{"compound": "HfNbC (hafnium niobium carbide)", "space_group": "Pmn21, no. 31", "method": "r²SCAN", "average volume per atom [Å³ per atom]": 15.2}
{"compound": "BaPdInGa", "space_group": "R3m", "method": "r²SCAN", "shear modulus G [GPa]": 21.4, "Young's modulus [GPa]": 56.4, "Poisson's coefficient ν": 0.32, "theoretical density [g/cm³]": 6.58, "bulk modulus [GPa]": 50.0, "universal elastic anisotropy (AU)": 0.17}
{"compound": "Cs2PbSn2Se4 (cesium lead tin selenide)", "space_group": "C2/m, no. 12", "method": "r2SCAN+rVV10 shifted to the HSE06 gap", "long-wavelength refractive index": 2.92, "optical dielectric constant": 8.53, "refractive index at 589 nm": 3.46, "optical birefringence (λ → ∞)": 0.599, "optical birefringence at 589 nm": 1.849, "photon energy at which the direct absorption coefficient reaches 1 μm⁻¹ [eV]": 1.33}
{"compound": "PtAuZn", "space_group": "Amm2", "method": "r²SCAN", "ħω_p (intraband, unscreened) [eV]": 5.84, "smallest principal value of unscreened ħω_p [eV]": 4.57, "LSPR quality factor −ε′/ε″ (λ = 633 nm)": 0.36, "solar absorptivity of the opaque material [%]": 37, "visible transmittance T_vis at a film thickness of 10 nm [%]": 27, "spectral width of the hyperbolic regime [eV]": 0.00}
{"compound": "CsK4Pd3F12 (cesium potassium palladium fluoride)", "space_group": "Im-3, no. 204", "method": "r²SCAN", "Drude plasma frequency [eV]": 0.35, "r.m.s. Fermi speed [×10⁵ m/s]": 0.38, "ρ0 × λ [×10⁻¹⁶ Ω m²]": 163, "transport spin polarization [%]": -100}
{"compound": "MgZrSb", "space_group": "P4/nmm", "method": "r²SCAN", "elastic stiffness C11 [GPa]": 115, "elastic stiffness C12 [GPa]": 54.4, "elastic stiffness C13 [GPa]": 43.6, "elastic stiffness C33 [GPa]": 161, "elastic stiffness C44 [GPa]": 40.1, "elastic stiffness C66 [GPa]": 58.2}
{"compound": "intermetallic Zr3PdPt2Al3", "space_group": "P-62m, no. 189", "method": "r²SCAN", "ratio of absorption cross-section to particle volume for a small sphere suspended in water at wavelengths of 400 to 700 nm [μm²/μm³]": 14, "ratio of absorption cross-section to particle volume for a small sphere suspended in water at wavelengths of 700 to 1350 nm [μm²/μm³]": 4.0}
{"compound": "Sr2BiRhO6", "space_group": "C2/m", "method": "r²SCAN", "effective electron mass at 3° to the [10−1] direction [m_e]": 1.0, "conduction-band effective mass along b [m_e]": 1.1, "electron effective mass along a direction 23° from the reciprocal axis c* [m_e]": 3.0}